MgRh3B in P63/mmc by r²SCAN → zz component of the Mg electric-field-gradient tensor in its principal axis system 0.38 ×10²¹ V/m², EFG asymmetry (Mg) 0.00, Mg NQCC (absolute value) 1.85 MHz, highest NQR transition frequency for Mg 0.554 MHz, zz component of the Rh electric-field-gradient tensor in its principal axis system 3.47 ×10²¹ V/m², EFG asymmetry (Rh) 0.92
CaAg3In2 in Cmcm by r²SCAN → zz component of the Ca electric-field-gradient tensor in its principal axis system 1.15 ×10²¹ V/m², EFG asymmetry (Ca) 0.19, Ca NQCC (absolute value) 1.13 MHz, highest NQR transition frequency for Ca 0.242 MHz, zz component of the In electric-field-gradient tensor in its principal axis system -7.12 ×10²¹ V/m², EFG asymmetry (In) 0.94